Simulation summary

| Formula | Symmetry | Case | Method | Remark | Highest optical phonon frequency at Γ [cm-1] |
|---|---|---|---|---|---|
| PdGe2 | Pnnm | - | r²SCAN | without LO-TO splitting | 241 |
| Ca2BiSb2 | Immm | (100) in-plane biaxial strain of +1.2% | PBEsol | without LO-TO splitting | 181 |
| half-Heusler NbIrSn | - | - | MACE-MPA-0 (machine-learned potential) | without LO-TO splitting | 156 |
| Ba3Zn2Sb4 | C2/m | - | MACE-MPA-0 (machine-learned potential) | without LO-TO splitting | 171 |
| Pb4ZnSSe4 | R3m | - | MACE-MPA-0 (machine-learned potential) | without LO-TO splitting | 213 |
| Sr3Al2O6 | I4/mmm | - | r²SCAN | without LO-TO splitting | 741 |
| hexagonal InGaO3 | P63/mmc | - | PET-OMAD-S (machine-learned potential) | without LO-TO splitting | 643 |
| CdAl4As4Se | R3m | - | PBEsol | without LO-TO splitting | 382 |